First-principles data

1. ScAt$_{3}$ (No. 12): r²SCAN+rVV10 ionisation energy of the monolayer 5.87 eV, depth of the monolayer conduction band minimum below the vacuum level 3.81 eV, layer height h from lowest to highest nucleus 3.48 Å, bulk interlayer spacing 7.04 Å, shortest interlayer contact 4.30 Å
2. BiGaS3 (Ama2): r²SCAN+rVV10 ionisation energy of the monolayer 6.47 eV, depth of the monolayer conduction band minimum below the vacuum level 4.28 eV, layer height h from lowest to highest nucleus 7.76 Å, bulk interlayer spacing 10.69 Å, shortest interlayer contact 3.54 Å
3. NaUO$_{3}$Cl (No. 11): r²SCAN+rVV10 ionisation energy of the monolayer 7.79 eV, depth of the monolayer conduction band minimum below the vacuum level 5.51 eV, layer height h from lowest to highest nucleus 6.65 Å, bulk interlayer spacing 8.65 Å, shortest interlayer contact 3.29 Å
4. TaTe$_{2}$ (No. 12): r²SCAN+rVV10 ionisation energy of the monolayer 4.73 eV, depth of the monolayer conduction band minimum below the vacuum level 4.51 eV, layer height h from lowest to highest nucleus 3.35 Å, bulk interlayer spacing 6.87 Å, shortest interlayer contact 4.06 Å
5. Li2Sn(BO3)2 (P-3): r²SCAN+rVV10 ionisation energy of the monolayer 6.17 eV, depth of the monolayer conduction band minimum below the vacuum level 1.33 eV, layer height h from lowest to highest nucleus 3.45 Å, layer strain upon isolation from the bulk 0.0 %, bulk interlayer spacing 5.61 Å, shortest interlayer contact 2.65 Å
6. TiTeSe4 (C2/m): r²SCAN+rVV10 ionisation energy of the monolayer 5.43 eV, depth of the monolayer conduction band minimum below the vacuum level 5.04 eV, layer height h from lowest to highest nucleus 3.14 Å, bulk interlayer spacing 6.06 Å, shortest interlayer contact 3.57 Å
7. EuUI$_{6}$ (No. 15): r²SCAN+rVV10 ionisation energy of the monolayer 5.37 eV, depth of the monolayer conduction band minimum below the vacuum level 5.26 eV, monolayer total magnetic moment 9 μB per formula unit, layer height h from lowest to highest nucleus 3.60 Å, bulk interlayer spacing 7.01 Å, shortest interlayer contact 4.24 Å
8. AgIBr$_{4}$ (No. 15): r²SCAN+rVV10 ionisation energy of the monolayer 6.80 eV, depth of the monolayer conduction band minimum below the vacuum level 5.05 eV, layer height h from lowest to highest nucleus 3.69 Å, bulk interlayer spacing 7.38 Å, shortest interlayer contact 3.79 Å
9. LaSbO3 (P21/m): r²SCAN+rVV10 ionisation energy of the monolayer 4.94 eV, depth of the monolayer conduction band minimum below the vacuum level 2.37 eV, layer height h from lowest to highest nucleus 5.00 Å, bulk interlayer spacing 6.80 Å, shortest interlayer contact 3.44 Å
10. CuSbS2 (Pnma): r²SCAN+rVV10 ionisation energy of the monolayer 4.96 eV, depth of the monolayer conduction band minimum below the vacuum level 3.84 eV, layer height h from lowest to highest nucleus 5.43 Å, bulk interlayer spacing 7.44 Å, shortest interlayer contact 3.18 Å
11. TaMoS4 (Cmm2): r²SCAN+rVV10 ionisation energy of the monolayer 6.24 eV, depth of the monolayer conduction band minimum below the vacuum level 6.00 eV, layer height h from lowest to highest nucleus 3.12 Å, bulk interlayer spacing 6.18 Å, shortest interlayer contact 3.46 Å
12. IrSbSe4 (C2/m): r²SCAN+rVV10 ionisation energy of the monolayer 5.65 eV, depth of the monolayer conduction band minimum below the vacuum level 4.68 eV, layer height h from lowest to highest nucleus 2.99 Å, bulk interlayer spacing 5.84 Å, shortest interlayer contact 3.56 Å
13. C$_{13}$H$_{12}$Br$_{2}$N$_{4}$OPb (No. 2): r²SCAN+rVV10 ionisation energy of the monolayer 5.53 eV, depth of the monolayer conduction band minimum below the vacuum level 3.42 eV, layer height h from lowest to highest nucleus 10.36 Å, bulk interlayer spacing 8.17 Å, shortest interlayer contact 2.42 Å
14. YTeCl (No. 59): r²SCAN+rVV10 ionisation energy of the monolayer 5.60 eV, depth of the monolayer conduction band minimum below the vacuum level 4.01 eV, layer height h from lowest to highest nucleus 5.71 Å, bulk interlayer spacing 7.84 Å, shortest interlayer contact 3.89 Å
15. YAt$_{3}$ (No. 12): r²SCAN+rVV10 ionisation energy of the monolayer 6.17 eV, depth of the monolayer conduction band minimum below the vacuum level 3.33 eV, layer height h from lowest to highest nucleus 3.65 Å, layer strain upon isolation from the bulk 0.3 %, bulk interlayer spacing 7.19 Å, shortest interlayer contact 4.35 Å
16. PtSe$_{2}$ (No. 166): r²SCAN+rVV10 ionisation energy of the monolayer 5.96 eV, depth of the monolayer conduction band minimum below the vacuum level 4.39 eV, layer height h from lowest to highest nucleus 2.65 Å, layer strain upon isolation from the bulk -0.2 %, bulk interlayer spacing 5.76 Å, shortest interlayer contact 3.77 Å
17. Sn$_{2}$VI$_{6}$ (No. 12): r²SCAN+U+rVV10 ionisation energy of the monolayer 5.64 eV, depth of the monolayer conduction band minimum below the vacuum level 3.28 eV, monolayer total magnetic moment 3 μB per formula unit, layer height h from lowest to highest nucleus 3.90 Å, layer strain upon isolation from the bulk 0.0 %, bulk interlayer spacing 7.03 Å
18. PuS$_{2}$I$_{2}$ (No. 12): r²SCAN+rVV10 ionisation energy of the monolayer 6.39 eV, depth of the monolayer conduction band minimum below the vacuum level 5.73 eV, monolayer total magnetic moment 4 μB per formula unit, layer height h from lowest to highest nucleus 4.06 Å, bulk interlayer spacing 7.02 Å, shortest interlayer contact 3.99 Å
19. GdSbI$_{6}$ (No. 5): r²SCAN+rVV10 ionisation energy of the monolayer 6.49 eV, depth of the monolayer conduction band minimum below the vacuum level 4.06 eV, monolayer total magnetic moment 7 μB per formula unit, layer height h from lowest to highest nucleus 3.52 Å, bulk interlayer spacing 6.95 Å, shortest interlayer contact 4.24 Å
20. CaSn2P2 (P63/mmc): r²SCAN+rVV10 ionisation energy of the monolayer 4.92 eV, depth of the monolayer conduction band minimum below the vacuum level 3.50 eV, layer height h from lowest to highest nucleus 6.48 Å, layer strain upon isolation from the bulk 0.0 %, bulk interlayer spacing 10.78 Å, shortest interlayer contact 4.30 Å
21. PtSnSe$_{4}$ (No. 10): r²SCAN+rVV10 ionisation energy of the monolayer 5.76 eV, depth of the monolayer conduction band minimum below the vacuum level 4.73 eV, layer height h from lowest to highest nucleus 3.01 Å, bulk interlayer spacing 5.78 Å, shortest interlayer contact 3.54 Å
22. SnS (No. 63): r²SCAN+rVV10 ionisation energy of the monolayer 5.26 eV, depth of the monolayer conduction band minimum below the vacuum level 3.18 eV, layer height h from lowest to highest nucleus 2.29 Å, bulk interlayer spacing 5.70 Å, shortest interlayer contact 3.92 Å
23. SnGe2I6 (C2/m): r²SCAN+rVV10 ionisation energy of the monolayer 5.81 eV, depth of the monolayer conduction band minimum below the vacuum level 3.67 eV, layer height h from lowest to highest nucleus 3.73 Å, layer strain upon isolation from the bulk 0.0 %, bulk interlayer spacing 7.02 Å, shortest interlayer contact 4.05 Å
24. RhSbS$_{3}$ (No. 11): r²SCAN+rVV10 ionisation energy of the monolayer 5.22 eV, depth of the monolayer conduction band minimum below the vacuum level 4.78 eV, layer height h from lowest to highest nucleus 6.11 Å, layer strain upon isolation from the bulk 0.0 %, bulk interlayer spacing 8.96 Å, shortest interlayer contact 3.69 Å